Computed values

At the r2SCAN level, Li3Mn2NpS6 (C2/m) shows a size of the spin moment per manganese atom with spin-orbit interaction included of 4.11 μB, a size of the spin moment per neptunium atom with spin-orbit interaction included of 2.79 μB and a net spin magnetisation including spin-orbit coupling of 11.87 μB per formula unit.
According to r2SCAN, HfTi2InC (P4/mmm) has a size of the spin moment per titanium atom with spin-orbit interaction included of 0.26 μB and a net spin magnetisation including spin-orbit coupling of 0.40 μB per formula unit.
According to r2SCAN, YbFe4Al8 (I4/mmm) has a size of the spin moment per ytterbium atom with spin-orbit interaction included of 0.16 μB, a size of the spin moment per iron atom with spin-orbit interaction included of 2.04 μB and a net spin magnetisation including spin-orbit coupling of 7.66 μB per formula unit.
According to r²SCAN+rVV10, UAsTe (P4/nmm) has a size of the spin moment per uranium atom with spin-orbit interaction included of 2.24 μB and a net spin magnetisation including spin-orbit coupling of 2.42 μB per formula unit.
At the r2SCAN level, CuTa2O6 (Pmmm) shows a size of the spin moment per copper atom with spin-orbit interaction included of 0.66 μB and a net spin magnetisation including spin-orbit coupling of 0.50 μB per formula unit.
According to r²SCAN+U, Rb3Ac3PuO8 (R-3m) has a size of the spin moment per plutonium atom with spin-orbit interaction included of 3.41 μB and a net spin magnetisation including spin-orbit coupling of 3.85 μB per formula unit.
According to r2SCAN, BaNiNp2S4 (Cmcm) has a size of the spin moment per neptunium atom with spin-orbit interaction included of 3.43 μB and a net spin magnetisation including spin-orbit coupling of 7.75 μB per formula unit.
At the r2SCAN level, Ni5Ir4 (I4/mmm) shows a size of the spin moment per iridium atom with spin-orbit interaction included of 0.31 μB and a net spin magnetisation including spin-orbit coupling of 4.48 μB per formula unit.
According to r²SCAN+rVV10, Eu3Bi4S9 (Pnma) has a size of the spin moment per europium atom with spin-orbit interaction included of 6.73 μB and a net spin magnetisation including spin-orbit coupling of 20.45 μB per formula unit.
At the r²SCAN+rVV10 level, Rb3Np3VS8 (R-3m) shows a size of the spin moment per vanadium atom with spin-orbit interaction included of 2.29 μB and a net spin magnetisation including spin-orbit coupling of 12.60 μB per formula unit.
According to r2SCAN, MnPa2S5 (Pbam) has a size of the spin moment per manganese atom with spin-orbit interaction included of 4.21 μB and a size of the spin moment per protactinium atom with spin-orbit interaction included of 0.62 μB.
At the r2SCAN level, MgCrPt6 (P4/mmm) shows a size of the spin moment per chromium atom with spin-orbit interaction included of 3.06 μB.
At the r2SCAN level, PbNpF6 (Fm-3m) shows a size of the spin moment per neptunium atom with spin-orbit interaction included of 2.45 μB and a net spin magnetisation including spin-orbit coupling of 2.87 μB per formula unit.
According to r2SCAN, VRh2Pt6 (C2/m) has a size of the spin moment per vanadium atom with spin-orbit interaction included of 0.70 μB, a size of the spin moment per rhodium atom with spin-orbit interaction included of 0.46 μB, a size of the spin moment per platinum atom with spin-orbit interaction included of 0.13 μB and a net spin magnetisation including spin-orbit coupling of 0.90 μB per formula unit.
According to r2SCAN, Ni2Pt2Cu (Immm) has a size of the spin moment per nickel atom with spin-orbit interaction included of 0.85 μB, a size of the spin moment per platinum atom with spin-orbit interaction included of 0.22 μB and a net spin magnetisation including spin-orbit coupling of 1.99 μB per formula unit.
According to r2SCAN, Co2RuIr9 (P4/mmm) has a size of the spin moment per cobalt atom with spin-orbit interaction included of 2.00 μB.
According to r2SCAN, TaNbFe2 (P4/mmm) has a size of the spin moment per tantalum atom with spin-orbit interaction included of 0.35 μB, a size of the spin moment per niobium atom with spin-orbit interaction included of 0.36 μB, a size of the spin moment per iron atom with spin-orbit interaction included of 1.70 μB and a net spin magnetisation including spin-orbit coupling of 2.07 μB per formula unit.
At the r2SCAN level, Ba3GdRe2O9 (P63/mmc) shows a size of the spin moment per gadolinium atom with spin-orbit interaction included of 6.77 μB and a size of the spin moment per rhenium atom with spin-orbit interaction included of 0.73 μB.
According to r²SCAN+U+rVV10, Cs2WBr6 (Fm-3m) has a size of the spin moment per tungsten atom with spin-orbit interaction included of 1.38 μB.
At the r²SCAN+rVV10 level, CaPu2I6 (C2/m) shows a size of the spin moment per plutonium atom with spin-orbit interaction included of 5.34 μB.
At the r²SCAN+U level, MnSnF4 (I41md) shows a size of the spin moment per manganese atom with spin-orbit interaction included of 4.26 μB.
At the r2SCAN level, CsNaPuO3 (P21/m) shows a size of the spin moment per plutonium atom with spin-orbit interaction included of 3.34 μB and a net spin magnetisation including spin-orbit coupling of 3.85 μB per formula unit.
According to r²SCAN+U, SrCu(TeO3)2 (C2/c) has a size of the spin moment per copper atom with spin-orbit interaction included of 0.67 μB.
According to r²SCAN+rVV10, RbAgPuTe2S (P21/m) has a size of the spin moment per plutonium atom with spin-orbit interaction included of 4.15 μB.
According to r²SCAN+rVV10, K3Sc3NpS8 (R-3m) has a size of the spin moment per neptunium atom with spin-orbit interaction included of 2.75 μB.
At the r2SCAN level, Gd2Ru2Ir3B4 (Fmmm) shows a size of the spin moment per gadolinium atom with spin-orbit interaction included of 7.06 μB, a size of the spin moment per ruthenium atom with spin-orbit interaction included of 0.21 μB and a net spin magnetisation including spin-orbit coupling of 13.79 μB per formula unit.
At the r2SCAN level, CmB4O8 (C2/c) shows an abs(m_s) on Cm (SOC) of 5.97 μB and a net spin magnetisation including spin-orbit coupling of 5.83 μB per formula unit.
At the r2SCAN level, VRuIrGa (F-43m) shows a size of the spin moment per vanadium atom with spin-orbit interaction included of 1.03 μB and a net spin magnetisation including spin-orbit coupling of 1.00 μB per formula unit.
According to r²SCAN+rVV10, Cs2TcICl5 (I4mm) has a size of the spin moment per technetium atom with spin-orbit interaction included of 2.07 μB.
At the r2SCAN level, CrNiPt6 (P4/mmm) shows a size of the spin moment per chromium atom with spin-orbit interaction included of 3.13 μB and a size of the spin moment per nickel atom with spin-orbit interaction included of 1.00 μB.
According to r²SCAN+U+rVV10, Rb2MnI2Cl4 (I4/mmm) has a size of the spin moment per manganese atom with spin-orbit interaction included of 3.62 μB, a size of the spin moment per iodine atom with spin-orbit interaction included of 0.23 μB and a net spin magnetisation including spin-orbit coupling of 3.07 μB per formula unit.
At the r2SCAN level, Sc2NiPt9 (P4/mmm) shows a size of the spin moment per nickel atom with spin-orbit interaction included of 1.21 μB.